Simulation summary

- ilmenite cadmium metastannate, Rh at the Sn position, 1/8 substitution: BEEF-vdW calculated max. energy gap near E_F 0.691 eV, calculated energy gap between occupied and unoccupied states 0.000 eV [measured: undoped CdSnO3 (ilmenite, R-3): band gap = 3.07 eV]
- Mg8ScPt6 (R-3), (10-11) surface, 12.3 Å film: r2SCAN+SOC (remark: doubtful: it includes the strain energy of another functional's geometry) specific surface energy 1.29 J m⁻²